DFT results

With LAK with a full core hole on r2SCAN geometries, we obtain for an O atom (neighbours Ga at 1.89 Å (which has 4 O), In at 2.03 Å (4 O), Zn at 2.09 Å (4 O); 2.01 Å from the defect) at an O vacancy (charge 0; the missing O was bonded to 1 In, 2 Ga and 1 Zn; nearest metals Zn at 1.7 Å, Ga at 1.8 Å, Ga at 1.9 Å, In at 2.5 Å and Zn at 3.7 Å) in amorphous InGaZnO$_4$ with a low mass density of 5.24 g cm⁻³ (convolved with a 1 eV broadening function, energies calibrated on the observed peak of ZnO) (remark: not checked against measurements; a learned potential made the glass) a σ$_{peak}$ (O K-edge absorption, 1st of 3 peaks) of 0.75 Mb, an O K-edge XANES peak height (absolute cross section, 2nd of 3 peaks) of 0.78 Mb and a σ$_{abs}$ at the 3rd of 3 O K-edge peaks of 0.60 Mb.
Calculations on the band of the bend of OH bonded to Si (the 2nd highest in wavenumber of 3 such; one mode per cell) at the reacting site before the step O-H* + SiH3(NiPr2) → O-SiH3* + HNiPr2 on amorphous SiO2 with 4.1 OH per nm² (1.5 nm² cell) with PBEsol (remark: not checked against measurements; one small patch, and a learned potential made the glass; rough, from few k-points) yield a sum of the two in-plane components of the infrared intensity per cell of 25 km/mol.